PET-MAD-S 1.6+D3(BJ) (machine-learned potential) predicts that Sc$_{2}$AlN$_{3}$ in Immm (-0.5% [001] uniaxial strain) has a mean atomic volume of 10.2 Å3/atom.
PBEsol on HSE06 bands + SOC gives SiGe in P-6m2 (remark: doubtful) an electron mobility (directional average, 300 K) of 246.6 cm²/Vs, an electron mobility perpendicular to the c axis at 300 K of 268.0 cm²/Vs, an electron mobility (∥ c, 300 K) of 203.7 cm²/Vs, an isotropically averaged hole mobility (T = 300 K) of 4621 cm²/Vs and a μ$_{h}$,ab (300 K) of 5906 cm²/Vs.
PBEsol predicts that NbOsSb in F$\bar{4}$3m (remark: without LO-TO splitting) has a highest phonon wavenumber at q = 0 (without LO–TO splitting) of 199 cm-1.
PBEsol predicts that CsRbLi2Se2 in P4mm has a static dielectric constant ε$_{0}$ of 8.9.
PBEsol gives ordered Mg$_{0.2}$Zn$_{0.8}$Se$_{0.4}$Te$_{0.6}$ in I$\bar{4}$m2 (-1.2% [001] uniaxial strain) a mean atomic volume of 26.4 Å3/atom.
r²SCAN predicts that lead aluminate in P6$_{3}$22 (remark: without LO-TO splitting) has a highest phonon wavenumber at q = 0 (without LO–TO splitting) of 1005 cm-1.
vdW-DF3-opt1 gives CsLaTe2 in R3m a mean atomic volume of 42.0 Å3/atom.
PET-OMAD-S (machine-learned potential) predicts that Rb$_{3}$TeF in Pm$\bar{3}$m (under biaxial strain of +3% in the (001) plane, other dimensions fixed) has a strain energy of 7.911 meV/atom and a mean in-plane stress σ$_{∥}$ (positive = tensile) of 1.239 GPa.
HSEsol gives Ba$_{2}$InO$_{4}$ in I4/mmm a computed band gap of 0.00 eV.
PBEsol gives W3Ta in Pmm2 an incompressibility of 286 GPa.
r²SCAN predicts that Rh$_{3}$Ni in P$\bar{6}$m2 (remark: not the ground state; doubtful) has a bulk resistivity × MFP, basal plane of 4.991 10⁻¹⁶ Ω m² and a ρ × λ parallel to the c axis of 4.071 10⁻¹⁶ Ω m².
HSE06 predicts that AgZn3InS5 in P1 (at 3 GPa) has a computed band gap of 2.57 eV.
r²SCAN predicts that CdCu2SiS4 in Pmn21 (on the lattice of MnCu2SiS4) (remark: without LO-TO splitting) has a highest phonon wavenumber at q = 0 (without LO–TO splitting) of 541 cm-1.
rVV10 predicts that ordered PtSe$_{1.2}$Te$_{0.8}$ in P3m1 has a mean density of states in a window of roughly ±0.4 eV centred on E$_{F}$ of 0.369 states/eV per atom, a shear modulus (VRH average) of 31.37 GPa, a Hill Young's modulus E$_{H}$ of 79.95 GPa, an elastic modulus C$_{11}$ of 148.6 GPa, an elastic modulus C$_{12}$ of 52.57 GPa and an elastic modulus C$_{13}$ of 38.46 GPa.
r2SCAN+D4 predicts that Zn$_{2}$Ga$_{2}$O$_{5}$ in R3m (biaxially strained by +1.5% in the (10$\bar{1}$0) plane) has a mean atomic volume of 10.9 Å3/atom.
WC predicts that CsYS$_{2}$ in P6$_{3}$/mmc has a mean atomic volume of 28.0 Å3/atom.